| crystal | space group | system | functional | remark | E_vac − E_F [eV] |
|---|---|---|---|---|---|
| HfAsP (100) surface | P4/nmm, no. 129 | 14.3 Å slab | r2SCAN | - | 4.41 |
| TaS2 | - | N on the S site in a sheet, 4.17% N substitution | MS-B86bl | - | 5.12 |
| MgNi2H3 | Cmce | (110) surface, 9.9 Å film | EV93 | - | 3.52 |
| ZrGe (001) surface | Pnma, no. 62 | 5.4 Å slab | HSE06 | - | 4.03 |
| FeCo2Ni | P4mm | (110) surface, 5.2 Å film | PBEsol | - | 4.81 |
| PdNi2P (010) surface | Cmcm, no. 63 | 8.3 Å slab | PBEsol | - | 4.84 |
| Pd6Ag5Bi (010) surface | Cmmm, no. 65 | 12.5 Å slab | HSE06 | - | 4.53 |
| Sr2SnSb2 (100) surface | P4/mbm, no. 127 | 16.4 Å slab | HSE06 | doubtful | 3.11 |
| MoRh4Pt4 (100) surface | I4/mmm, no. 139 | 8.2 Å slab | SOGGA | - | 5.18 |
| V4W (11-20) surface | R-3m, no. 166 | 8.5 Å slab | r2SCAN | - | 4.85 |
| RhPt2Zn | - | (100) slab, approximately 8 Å in thickness, {110}-oriented in the parent tetragonal frame, palladium in place of the outermost platinum | PBEsol | - | 4.88 |
| Y4ZnGa3 (010) surface | Imm2, no. 44 | 4.3 Å slab | PBEsol | - | 3.18 |